Simulation summary

Formula  Symmetry  System  Method  Remark  Result
trimolybdenum silicide  No. 223  off-center F_Si  RPBE + defect scattering theory  not checked against measurements  residual resistivity per atomic percent in the dilute limit 15.2 μΩ cm per at.%
Al3Nb  I4/mmm  Si on Al's site, the 2b Al site, D022 structure  PBEsol + defect scattering theory  not checked against measurements; only the initial slope, as a whole at.% may add far less; may not be converged with the cell's size  average residual resistivity per at.% over crystal directions, dilute limit 12.9 μΩ cm per at.%
Al₂Sc  #227  off-center Cl on the Al site  r²SCAN + defect scattering theory  not checked against measurements  residual resistivity per atomic percent in the dilute limit 28.1 μΩ cm per at.%
titanium trialuminide  No. 139  nickel dopant on a titanium site, D0₂₂ phase  r²SCAN + defect scattering theory  not checked against measurements  average residual resistivity per at.% over crystal directions, dilute limit 43.5 μΩ cm per at.%; specific residual resistivity along the a axis (dilute limit) 39.9 μΩ cm per at.%; out-of-plane (c-axis) residual resistivity per at.%, dilute limit 50.9 μΩ cm per at.%
nickel disilicide  No. 225  nitrogen interstitial  PBEsol + defect scattering theory  not checked against measurements; the real crystal may never be dilute in its defects  residual resistivity per atomic percent in the dilute limit 19.0 μΩ cm per at.%
IrAl  No. 221  copper dopant on an aluminum site  LAK + defect scattering theory  not checked against measurements; may not be converged with the cell's size; spin-orbit coupling would change it  residual resistivity per atomic percent in the dilute limit 10.0 μΩ cm per at.%
osmium monosilicide  No. 221  off-center Cl_Os  LAK + defect scattering theory  not checked against measurements; spin-orbit coupling would change it  residual resistivity per atomic percent in the dilute limit 28.1 μΩ cm per at.%
elemental ruthenium  No. 194  substitutional silver  PBEsol + defect scattering theory  -  average residual resistivity per at.% over crystal directions, dilute limit 4.59 μΩ cm per at.%
Al3Zr  Pm-3m  Zr on Al's site  PBEsol + defect scattering theory  not checked against measurements  residual resistivity per atomic percent in the dilute limit 18.4 μΩ cm per at.%
nickel monoaluminide  No. 221  tantalum dopant on an aluminum site  PBEsol + defect scattering theory  not checked against measurements  residual resistivity per atomic percent in the dilute limit 9.33 μΩ cm per at.%
CuAl  No. 12  titanium dopant on a copper site, 4i Wyckoff site of Cu, closest atom Al at a distance of 2.38 Å, unit cell with β = 125°  r²SCAN + defect scattering theory  not checked against measurements  average residual resistivity per at.% over crystal directions, dilute limit 36.2 μΩ cm per at.%; specific residual resistivity along the a axis (dilute limit) 43.6 μΩ cm per at.%; specific residual resistivity along the b axis (dilute limit) 32.5 μΩ cm per at.%; out-of-plane (c-axis) residual resistivity per at.%, dilute limit 34.3 μΩ cm per at.%
Al5W  P6322  interstitial W  PBEsol + defect scattering theory  not checked against measurements; only the initial slope, as a whole at.% may add far less; a host atom left its site as it relaxed; may depend on the cell's size  average residual resistivity per at.% over crystal directions, dilute limit 69.4 μΩ cm per at.%
titanium disilicide  No. 70  iron dopant on a titanium site, cell axes in order of increasing length a, b, c  r²SCAN + defect scattering theory  not checked against measurements; it's magnetic in only some functionals  average residual resistivity per at.% over crystal directions, dilute limit 23.9 μΩ cm per at.%; specific residual resistivity along the a axis (dilute limit) 22.3 μΩ cm per at.%; specific residual resistivity along the b axis (dilute limit) 22.6 μΩ cm per at.%; out-of-plane (c-axis) residual resistivity per at.%, dilute limit 26.7 μΩ cm per at.%
Ru₂Al₃  No. 139  ruthenium-on-aluminum antisite defect, 2a sublattice of Al  PBEsol + defect scattering theory  not checked against measurements  average residual resistivity per at.% over crystal directions, dilute limit 64.0 μΩ cm per at.%
copper dialuminide  No. 140  fluorine interstitial  RPBE + defect scattering theory  not checked against measurements  average residual resistivity per at.% over crystal directions, dilute limit 4.10 μΩ cm per at.%
cobalt disilicide  No. 225  fluorine interstitial  PBEsol + defect scattering theory  not checked against measurements; may not be converged with the cell's size  residual resistivity per atomic percent in the dilute limit 14.5 μΩ cm per at.%
rhodium aluminide  No. 221  nickel dopant on an aluminum site  PBEsol + defect scattering theory  not checked against measurements; may not be converged with the cell's size; it's magnetic in only some functionals  residual resistivity per atomic percent in the dilute limit 11.6 μΩ cm per at.%
moly disilicide  No. 139  off-center F_Mo  LAK + defect scattering theory  not checked against measurements; only the initial slope, as a whole at.% may add far less  average residual resistivity per at.% over crystal directions, dilute limit 73.8 μΩ cm per at.%
pentatitanium trisilicide  No. 193  titanium-on-silicon antisite defect  RPBE + defect scattering theory  not checked against measurements; only the initial slope, as a whole at.% may add far less  average residual resistivity per at.% over crystal directions, dilute limit 91.1 μΩ cm per at.%
iridium  No. 225  carbon interstitial  RPBE + defect scattering theory  spin-orbit coupling would change it  residual resistivity per atomic percent in the dilute limit 2.11 μΩ cm per at.%
Ni₂Al₃  No. 164  silicon interstitial  LAK + defect scattering theory  not checked against measurements  average residual resistivity per at.% over crystal directions, dilute limit 11.7 μΩ cm per at.%
CaSi2  R-3m  off-center N on Si's site, the 6c Si site whose nearest neighbor is Si at 2.38 Å  PBEsol + defect scattering theory  not checked against measurements  average residual resistivity per at.% over crystal directions, dilute limit 83.4 μΩ cm per at.%
OsAl  No. 221  chlorine interstitial  LAK + defect scattering theory  not checked against measurements; spin-orbit coupling would change it  residual resistivity per atomic percent in the dilute limit 5.62 μΩ cm per at.%
copper  No. 225  substitutional tantalum  r²SCAN + defect scattering theory  -  residual resistivity per atomic percent in the dilute limit 15.1 μΩ cm per at.%